First-principles data

C on Si's site near the interface of SiO2 on the polar faces of 4H-SiC (model 3), 4.7 Å into the amorphous SiO2 from interface 1, the Si face, (0001), of 4H-SiC against SiO2, at a site bonded to 4 O by HSE (remark: one site in one model) => net spin magnetic moment in charge state 0 0.00 μB, closest-neighbor bond length of the C atom, to O, charge state 0 1.389 Å, IAO charge on the carbon atom (q = 0) 0.82 e
interstitial H near the Ge(001)/GeO<sub>2</sub> interface, amorphous GeO<sub>2</sub> layer, 5.0 Å away from interface 1, bonded to 1 oxygen atom(s) when the charge is +1 and 1 when it is -1 by HSE (remark: one site in one model; the H stays a proton, with its electrons on the stack's own atoms) => net spin magnetic moment in charge state 0 1 μB, closest-neighbor bond length of the H atom, to O, charge state 0 0.965 Å, IAO charge on the hydrogen atom (q = 0) 0.41 e, Hirshfeld spin population of the most spin-polarized atom, Ge, charge state 0 0.54 μB
one H<sub>2</sub>S molecule on free-standing trigonal-prismatic (1H) monolayer MoS<sub>2</sub> with a vacancy cluster of one Mo and all six surrounding S, chemisorbed, molecule dissociated by HSE06-D3(BJ) on r2SCAN+rVV10 geometries (remark: one such state, which may not be the lowest) => net spin magnetisation 2 μB, maximum magnitude of an atomic moment opposed to the main moment, PAW-sphere integrated 0.59 μB, μ<sub>max</sub> (PAW sphere) 0.86 μB, theoretical Γ–Γ electronic gap with 74 membrane atoms per supercell 0.96 eV
V_Ga-H complex near the interface of Al<sub>2</sub>O<sub>3</sub> on As-terminated In<sub>0.5</sub>Ga<sub>0.5</sub>As(001), 5.4 Å into the In<sub>0.5</sub>Ga<sub>0.5</sub>As from its upper (001) interface with Al<sub>2</sub>O<sub>3</sub>, arsenic-terminated (interface 1) by HSE (remark: one site in one model) => net spin magnetic moment in charge state 0 0.00 μB, closest-neighbor bond length of the H atom, to As, charge state 0 1.528 Å, IAO charge on the hydrogen atom (q = 0) 0.02 e
Ga substituting for Al near the a-Al<sub>2</sub>O<sub>3</sub>/a-InGa<sub>3</sub>Zn<sub>2</sub>O<sub>8</sub> interface, layer: amorphous Al<sub>2</sub>O<sub>3</sub>, distance from interface 2: 0.3 Å, bonded atoms: 4 O by HSE (remark: one site in one model) => net spin magnetic moment in charge state 0 0.00 μB, closest-neighbor bond length of the Ga atom, to O, charge state 0 1.827 Å, IAO charge on the gallium atom (q = 0) 1.15 e
N dangling bond plus added H (two Si back-bonds) near the Si<sub>3</sub>N<sub>4</sub>/GaN polar-face interfaces, interface 1, GaN (0001) (Ga face)/amorphous Si<sub>3</sub>N<sub>4</sub>, d = 5.3 Å into the Si<sub>3</sub>N<sub>4</sub> by HSE (remark: one site in one model) => net spin magnetic moment in charge state 0 0.00 μB
O vacancy near the interface between amorphous Al<sub>2</sub>O<sub>3</sub> and monolayer MoS<sub>2</sub>, Al<sub>2</sub>O<sub>3</sub> on top, layer: amorphous Al<sub>2</sub>O<sub>3</sub>, distance from interface 2: 6.3 Å, bonded atoms: 3 Al by HSE06+D3(BJ) (remark: one site in one model) => net spin magnetic moment in charge state 0 0.00 μB, nearest Al–Al spacing across the vacancy for q = 0 2.56 Å
V_Ga near the interface of pseudomorphic Al<sub>0.5</sub>Ga<sub>0.5</sub>N on GaN(0001), GaN side of interface 1, the Ga-face (0001) of GaN facing Al<sub>0.5</sub>Ga<sub>0.5</sub>N, 3.6 Å in, 4 N neighbours by HSE (remark: one site in one model) => net spin magnetic moment in charge state -2 1 μB, nearest N–N spacing across the vacancy for q = -2 3.46 Å, Hirshfeld spin population of the most spin-polarized atom, N, charge state -2 0.74 μB
Rh_i in a-Si:H ([H] = 10 at.%), charge state q = +1, lowest-energy site per supercell, averaged over supercells by r²SCAN (remark: a learned potential made the glass) => M<sub>tot</sub> 0.0 μB
V_O+H near the interface of Al<sub>2</sub>O<sub>3</sub> and Ga-terminated GaAs(001), 0.1 Å into the amorphous Al2O3 from interface 1, the upper cation-terminated (001) face of GaAs against Al2O3 by HSE (remark: one site in one model; its depth differs with its charge) => net spin magnetic moment in charge state +3 0.00 μB, closest-neighbor bond length of the H atom, to As, charge state +3 1.500 Å, IAO charge on the hydrogen atom (q = +3) 0.01 e
near-interface V_Ge in a SiO<sub>2</sub>/Si<sub>0.75</sub>Ge<sub>0.25</sub>(001) stack (Si<sub>0.75</sub>Ge<sub>0.25</sub> strained to the Si lattice), depth in Si<sub>0.75</sub>Ge<sub>0.25</sub> = 4.7 Å relative to interface 2, first-shell neighbours 1×Ge, 3×Si by HSE (remark: one site in one model) => net spin magnetic moment in charge state -2 0.00 μB, nearest Si–Si spacing across the vacancy for q = -2 2.58 Å
interstitial H near the Al<sub>2</sub>O<sub>3</sub>/Al<sub>0.25</sub>Ga<sub>0.75</sub>N(0001) interface, 2.4 Å into the Al0.25Ga0.75N from interface 2, the N face, (000-1), of Al0.25Ga0.75N against Al2O3, bonded to 1 N at charge +1, bonded to 2 Al + 1 Ga at charge -1 by HSE (remark: one site in one model) => net spin magnetic moment in charge state -1 0.00 μB, closest-neighbor bond length of the H atom, to Al, charge state -1 1.758 Å, IAO charge on the hydrogen atom (q = -1) -0.28 e